DFT results

## bixbyite In₂O₃, +1.5% (111) biaxial strain, out-of-plane dimension fixed
r²SCAN results
average distance from each atom to its closest neighbor: 2.164 angstrom
minimum first-shell distance around In: 2.149 angstrom
distance from In to its farthest first-shell neighbor: 2.253 angstrom

## C6H4BBrO2 (C2/c), -2.25% biaxial strain in the (001) plane
LDA results
m_e*: 1.47 m_e